Calculated properties

formula, case, theory, remark, segregation energy from a substitutional site in bulk TiSi2 (negative if bound) (most stable site) [eV]
Co on the Ti site at the (113) twin boundary in C54 TiSi2, "one impurity atom per 0.72 nm², a being the shortest cell edge and c the longest", PBEsol, not checked against measurements, -1.72